{"compound": "(010) facet of nonpolar orthorhombic ZrO2 (Pbcn)", "system": "Δμ_H2O = -1.5 eV relative to a free H2O molecule at 0 K, lowest-energy termination found", "method": "r2SCAN+rVV10", "remark": "this method missed its lab check; the Pbcn crystal isn't quite a minimum", "surface energy [J/m²]": 1.66}
{"compound": "(0001) surface of wurtzite (P63mc) GaN", "system": "with water at a chemical potential of -1.5 eV from a free molecule's energy at 0 K, lowest termination found, mean of both sides, with OH⁻ added on the polarization's positive face and H⁺ added on its negative one", "method": "r2SCAN+rVV10", "remark": "this method missed its lab check", "surface energy [J/m²]": 1.35}